Simulation summary

HfO2 in Pca21, Sr on Hf's site next to Ta on Hf's site, charge -2, spin 1/2, about C1 symmetry, nucleus: Sr with 8 O at 2.27 to 3.05 Å, part of the defect, 3.7 Å from the atom with the most spin by PBEsol on HSE06 geometries (remark: the electron may be partly the host's own) => net unpaired spin inside the atomic Voronoi polyhedron 0.000 electrons